First-principles data

## Ru(0001) with one hcp-bound O atom per four top-layer Ru atoms (2×2 periodicity), surface Ru atom (bonded to 9 Ru, and to C of the adsorbate; 1.2 Å below the adsorbate-free surface's top heavy atom) beside intact adsorbed HCHO, θ = 0.99 nm⁻²
r2SCAN+rVV10 results
minimum Ru–Ru bond length: 2.58 Å
longest Ru–Ru bond length: 2.71 Å
ruthenium–carbon bond distance to the adsorbate: 2.13 Å